Calculated properties

HSE06 hybrid DFT predicts that the F–Cl complex (F(i)–Cl(C)) in 4H-SiC in P6_3mc, no. 186 (4H polytype, charge +1, spin 1/2, on the hexagonal site of C, about C1 symmetry, nucleus: Si with 4 C at 1.88 to 1.90 Å and 1 Si at 2.63 Å, 2.63 Å from the atom with the most spin) has a Voronoi spin population of the atom of 0.054 electrons, an atomic s spin population ρs (PAW sphere) of 0.004 electrons, an integrated p spin density inside the atomic PAW sphere of 0.003 electrons and an atomic d spin population ρd (PAW sphere) of 0.013 electrons.
one-shot HSE06 on r2SCAN+rVV10 orbitals and geometries gives a free-standing (100) film of 8 cation layers cut from tetragonal (P42/nmc) ZrO2 (indexed on a 3.6 × 3.6 × 5.2 Å cell, with 3 × (O added as a peroxide) on each face per 37 Å² cell) (remark: not checked against measurements; it may have no barrier to the lower form; only metastable; the k-mesh can miss a band edge) an ionisation energy I measured to the upper of the slab's two vacuum levels of 8.42 eV, an IP (surface with the lower vacuum level) of 8.02 eV, an electron affinity of the surface with the higher vacuum level of 3.98 eV, an electron affinity χ at the face with the lower vacuum level of 3.58 eV and a calculated Eg (counting any surface states) of 4.44 eV.